At the r²SCAN level, BaCa4Au5 [P4/mmm] shows a N(E$_{F}$) including spin-orbit coupling of 0.57 per eV per atom. At the r²SCAN level, Pd$_{9}$Ta$_{2}$Hf [I4/mmm, no. 139] shows a N(E$_{F}$) including spin-orbit coupling of 0.32 per eV per atom. At the r²SCAN level, NiHfSi$_{2}$ [Immm, no. 71] shows a N(E$_{F}$) including spin-orbit coupling of 0.46 per eV per atom and a SOC-corrected cohesive energy of 5.65 eV/atom. At the r²SCAN level, Al$_{8}$Fe$_{4}$U [I4/mmm, no. 139] shows a N(E$_{F}$) including spin-orbit coupling of 0.55 per eV per atom. At the r²SCAN level, Ga$_{5}$Pt$_{3}$Mg$_{2}$ [Cmc2$_{1}$, no. 36] shows a N(E$_{F}$) including spin-orbit coupling of 0.42 per eV per atom. According to r²SCAN, BiAgZr$_{6}$ [Fmmm, no. 69] has a N(E$_{F}$) including spin-orbit coupling of 0.97 per eV per atom. At the r²SCAN level, HfLuH$_{4}$ [P4/mmm, no. 123] shows a N(E$_{F}$) including spin-orbit coupling of 0.12 per eV per atom and a SOC-corrected cohesive energy of 3.92 eV/atom. At the r²SCAN level, AuCu$_{2}$AsS$_{4}$ [I$\bar{4}$2m, no. 121] shows a N(E$_{F}$) including spin-orbit coupling of 0.007 per eV per atom. At the r²SCAN level, SnCu$_{3}$Pt$_{4}$ [I4/mmm, no. 139] shows a N(E$_{F}$) including spin-orbit coupling of 0.36 per eV per atom. At the r2SCAN+rVV10 level, CuLaTe$_{2}$ [P2$_{1}$/c, no. 14] shows a N(E$_{F}$) including spin-orbit coupling of 0.006 per eV per atom. According to r²SCAN, InPtPdY [P6$_{3}$mc, no. 186] has a N(E$_{F}$) including spin-orbit coupling of 0.59 per eV per atom. At the r²SCAN level, Ga$_{2}$IrRh$_{4}$Cr [P4/mmm, no. 123] shows a N(E$_{F}$) including spin-orbit coupling of 0.54 per eV per atom. At the r2SCAN+rVV10 level, AlAcI [P$\bar{3}$m1, no. 164] shows a N(E$_{F}$) including spin-orbit coupling of 0.31 per eV per atom. According to r²SCAN, Sn$_{2}$Rh$_{3}$ [P$\bar{3}$m1, no. 164] has a N(E$_{F}$) including spin-orbit coupling of 0.28 per eV per atom. According to r²SCAN, Au$_{2}$PtBa$_{8}$ [C2/m, no. 12] has a N(E$_{F}$) including spin-orbit coupling of 0.99 per eV per atom. At the r²SCAN level, Ta$_{2}$LaO$_{6}$ [C2/m, no. 12] shows a N(E$_{F}$) including spin-orbit coupling of 0.06 per eV per atom and a SOC-corrected cohesive energy of 7.23 eV/atom. At the r²SCAN level, La2Pd4PtGe3 [P-4m2] shows a N(E$_{F}$) including spin-orbit coupling of 0.56 per eV per atom. At the r²SCAN level, ThB6 [Pm-3m] shows a N(E$_{F}$) including spin-orbit coupling of 0.20 per eV per atom. At the r²SCAN level, AgTeSe$_{2}$ [I4mm, no. 107] shows a N(E$_{F}$) including spin-orbit coupling of 0.27 per eV per atom. According to r²SCAN, Sr2Mg3ZnSn4 [P-4m2] has a N(E$_{F}$) including spin-orbit coupling of 0.18 per eV per atom. According to r2SCAN+rVV10, SnCrCuTe$_{4}$ [Imma, no. 74] has a N(E$_{F}$) including spin-orbit coupling of 0.15 per eV per atom. At the r²SCAN level, Cr$_{3}$Ta$_{3}$N [Fd$\bar{3}$m, no. 227] shows a N(E$_{F}$) including spin-orbit coupling of 0.61 per eV per atom and a SOC-corrected cohesive energy of 5.81 eV/atom. At the r²SCAN level, Al$_{3}$CuIr$_{2}$ZrHf$_{2}$ [Amm2, no. 38] shows a N(E$_{F}$) including spin-orbit coupling of 0.24 per eV per atom and a SOC-corrected cohesive energy of 5.83 eV/atom. According to r²SCAN, BiCaSrF$_{2}$ [I4mm, no. 107] has a N(E$_{F}$) including spin-orbit coupling of 0.13 per eV per atom. According to r²SCAN, SnCuPd$_{14}$ [Amm2, no. 38] has a N(E$_{F}$) including spin-orbit coupling of 1.21 per eV per atom. At the r2SCAN+rVV10 level, GaY$_{4}$SbTe$_{2}$ [P2/m, no. 10] shows a N(E$_{F}$) including spin-orbit coupling of 0.25 per eV per atom. According to r²SCAN, Pt$_{2}$LaB [P6$_{2}$22, no. 180] has a N(E$_{F}$) including spin-orbit coupling of 0.26 per eV per atom and a SOC-corrected cohesive energy of 6.06 eV/atom. According to r²SCAN, Zn$_{5}$Au$_{2}$Ba$_{5}$ [C2/m, no. 12] has a N(E$_{F}$) including spin-orbit coupling of 0.65 per eV per atom. According to r²SCAN, Fe$_{10}$HfY [Pmmm, no. 47] has a N(E$_{F}$) including spin-orbit coupling of 0.53 per eV per atom and a SOC-corrected cohesive energy of 4.68 eV/atom. At the r²SCAN level, TaTi$_{2}$B$_{6}$ [P6/mmm, no. 191] shows a N(E$_{F}$) including spin-orbit coupling of 0.22 per eV per atom and a SOC-corrected cohesive energy of 7.00 eV/atom. According to r²SCAN, AuPd$_{6}$Ba$_{2}$Sb [C2/m, no. 12] has a N(E$_{F}$) including spin-orbit coupling of 0.33 per eV per atom. According to r²SCAN, InAu$_{12}$Cu$_{3}$ [P4/mmm, no. 123] has a N(E$_{F}$) including spin-orbit coupling of 0.32 per eV per atom.